## amorphous SiBCN containing 8 atomic percent hydrogen (modeled as Si28B24N54C8H10), reaction Si-C + HBr → Si-Br + H-C of one molecule with one Si-C bond, for one representative 1.96 Å Si–C bond, attacked Si coordinated by 3 N and 1 C, leaving C by 1 B and 3 Si, at 80°, 108° and 134° to the breaking bond
r²SCAN+rVV10 results
remark: the glass is a bond-switching model; other bonds change too; this glass's gap and easiest reactions may be those of defects; the molecule splits at another bond first
ZPE-corrected minus uncorrected reaction energy (both measured from the free gas and the empty glass): 0.17 eV